* SrTaNO<sub>2</sub> in P4mm, neutral Ta-site vacancy, 30-atom supercell: EV93 (remark: doubtful: the moment doesn't fit the electron count, so bands are partly filled on this k-mesh) total magnetic moment per cell 1.957 Bohr magnetons, max. atomic spin moment m<sub>s</sub> 1.624 Bohr magnetons
* SrPdAl<sub>3</sub> in I4mm, (100) facet, 8.7 Å thin film: r2SCAN+rVV10 (remark: doubtful) near-Fermi-level density of states (DOS, window half-width ≈ 0.2 eV) 0.453 states/eV per atom